Simulation summary

formula & symmetry & system & functional & remark & result \\
\hline
the gas-phase protolysis Hf(N(CH3)2)3Cp + HI → Hf(N(CH3)2)2CpI + HN(CH3)2 & - & - & ωB97M-V//ωB97X-D3(BJ) & this method missed its lab check on transition metals' reaction enthalpies & reaction enthalpy ΔHr (298 K) -107.7 kJ/mol; Gibbs free energy of the products relative to the reactants at 100 °C and 1 bar -113.9 kJ/mol; Gibbs free energy of the products relative to the reactants at 200 °C and 1 bar -115.7 kJ/mol; Gibbs free energy of the products relative to the reactants at 300 °C and 1 bar -117.3 kJ/mol; Gibbs free energy of the products relative to the reactants at 400 °C and 1 bar -118.8 kJ/mol \\
amorphous In-Ga-Zn-O (In:Ga:Zn = 5:1:6) & - & 12 O atoms (those within 4 Å of the defect) at interstitial H (charge -1; as H on metal; nearest metals Zn at 1.7 Å, In at 1.9 Å, Zn at 2.2 Å, Zn at 3.3 Å and In at 3.5 Å) & r2SCAN meta-GGA & not checked against measurements; a learned potential made the glass; usually not the lowest form at this charge; without the cell's charged background, about 0.2 eV higher per unit of positive charge & average initial-state O 1s core-level binding energy shift relative to the same atoms in the defect-free structure -0.18 eV \\
monoclinic HfO2 & P2_1/c, No. 14 & Nb–La complex (NbHf–LaHf), most stable configuration of each charge state & r2SCAN meta-GGA & the supercell may bias an open shell's anisotropy; not checked against measurements & lowest principal value of the force dipole tensor at defect charge q = +1, Fermi level at the top of the valence band (positive when it dilates the crystal) 6.8 eV; middle principal elastic dipole moment at charge +1, Fermi level at VBM (sign convention: positive expands the crystal) 15.5 eV; maximum principal elastic dipole, charge +1, EF − E_VBM = 0 (positive for expansion) 22.9 eV \\
gaseous trichloro(methyl)silane (SiMeCl3) & - & Cl atom (bonded to Si; one of 3 alike), isolated molecule & CCSD(T) with a fixed core hole on r2SCAN+rVV10 geometries & - & Cl 2p3/2 binding energy shift relative to Cl bonded to H in gas-phase HCl -1.01 eV \\
bare (010) β-Ga2O3 & - & surface Ga atom (bonded to 5 O; 1.7 Å below the adsorbate-free surface's top heavy atom) beside intact adsorbed hexafluoroacetylacetone (enol), at a coverage of 0.73/nm² & r2SCAN ΔSCF on r2SCAN+rVV10 geometries & its lab check passed, but had no case like this; the surface is metastable, as it has a lower form; at best metastable, as a reacted form is lower; a bond of the surface opens & XPS chemical shift of Ga 2p3/2 from the substrate component 0.03 eV; Ga 2p3/2 BE shift from the substrate line (initial-state part only) 0.02 eV; relaxation contribution to the Ga 2p3/2 chemical shift with respect to the substrate peak 0.01 eV \\
a-Ni48Al12N40 & - & melt-quench amorphous model, starting magnetic order ferromagnetic & r2SCAN on PBEsol geometries & some light atoms bonded to each other; partly a metal with trapped N2 molecules; its elements have begun to separate, so it may depend on the cell's size; not fully relaxed; this functional tends to overestimate metals' moments; a learned potential made the glass & average absolute local moment 0.05 Bohr magnetons; maximum absolute atomic magnetic moment 0.81 Bohr magnetons \\
RuTi & Pm-3m & Mg migration by the vacancy mechanism, on Ru's site, paired with a vacancy of Ru & PBEsol on r2SCAN geometries & not checked against measurements; an upper bound; activation energies built on it missed their lab check & Em (3D) 4.16 eV; E_saddle,max (solute hops) − E_min (solute–vacancy pair) 3.28 eV \\
elementary step MoOBr3* + * → MoOBr2* + Br* on Mo5Si3(110) with Si termination & - & - & rev-vdW-DF2 & this method missed its lab check; the barrier may be too low, as DFT didn't follow the whole path & activation barrier relative to the adsorbed reactant 0.25 eV \\